Simulation summary

crystal & case & functional & remark & segregation energy relative to a substitutional site in bulk CoSi$_2$ (negative = favorable segregation) [eV] \\
\hline
C substituting Si at the Σ3 (112)[1$\bar{1}$0] symmetric tilt GB in Fm3̄m fluorite CoSi$_2$ & solute swapped for a Si atom 3.3 Å from the plane of the boundary, one per 1.04 nm² of boundary area & DFT (r2SCAN) & not checked against measurements & -0.19 \\